Simulation summary

melt-quenched amorphous InGaZnO4 (quench rate 270 K/ps), O atom (bonded to 4 In; 2.29 Å from the defect) at interstitial H (charge -1; as a hydroxyl; nearest metals Zn at 2.2 Å, Zn at 2.3 Å, In at 2.5 Å, In at 2.6 Å and In at 2.7 Å) by r2SCAN (remark: such values missed their lab check; a learned potential made the glass; metals trap two of the electrons, and in HSE06 such forms are almost never as stable as charge +1; includes a lasting rearrangement of the glass) -> NQCC C_Q for ¹⁷O 2.12 MHz, quadrupole asymmetry parameter η 0.50